Simulation summary

4H-SiC, Cl–P defect pair (Cl_C–P_C), 4H polytype, charge -1, spin 1/2, on the hexagonal site of C and the quasi-cubic site of C, about C1 symmetry, nucleus: C with 4 Si at 1.86 to 1.89 Å, 4.42 Å from the atom with the most spin / HSE06 hybrid DFT (remark: probably depends on the cell's size) / carbon-13 contact hyperfine coupling 24.2 MHz / axial component b of the carbon-13 hyperfine tensor (A∥ = a + 2b) 0.82 MHz / Voronoi spin population of the atom 0.011 electrons / s-orbital spin population in the atom's PAW sphere 0.003 electrons / integrated p spin density inside the atomic PAW sphere 0.004 electrons
cubic diamond (C), B–Si defect pair (B_C–Si_C), charge 0, spin 1/2, about C3v symmetry, nucleus: C with 3 C at 1.52 to 1.53 Å and 1 Si at 1.73 Å, 2.9 Å from the atom with the most spin, mean of 3 alike / r²SCAN on HSE06 geometries (remark: in a test radical the isotropic part was over 25% off the all-electron value) / carbon-13 contact hyperfine coupling 6.79 MHz / axial component b of the carbon-13 hyperfine tensor (A∥ = a + 2b) 3.46 MHz
monoclinic ZrO2 (space group P2_1/c), C–Ga defect pair (C_O–Ga_Zr), charge +2, spin 1/2, on the O site with 3 Zr at a mean 2.09 Å, about C1 symmetry, nucleus: C with 2 O at 1.34 Å, 1 Ga at 1.90 Å and 1 Zr at 2.68 Å, part of the defect and with the most spin / HSE06 hybrid DFT / carbon-13 contact hyperfine coupling 51.6 MHz / axial component b of the carbon-13 hyperfine tensor (A∥ = a + 2b) 45.7 MHz / Voronoi spin population of the atom 0.480 electrons / s-orbital spin population in the atom's PAW sphere 0.015 electrons / integrated p spin density inside the atomic PAW sphere 0.223 electrons